Calculations on Zr4Mo5Fe3 [C2/m, No. 12] (+1% uniaxial strain parallel to [010]) with DFT (PBE) yield a DOS within ~0.4 eV of EF of 0.963 states/eV per atom, an electron spin polarization in an energy window around EF of 7.20 %, a highest spin moment of any atom of 1.714 μ_B, a strain energy Es of 0.851 meV/atom and a uniaxial stress (+ tensile, − compressive) of 1.666 GPa. Calculations on TiCoSi [Pnma, No. 62] with DFT-LDA yield a DOS within ~0.4 eV of EF of 0.753 states/eV per atom.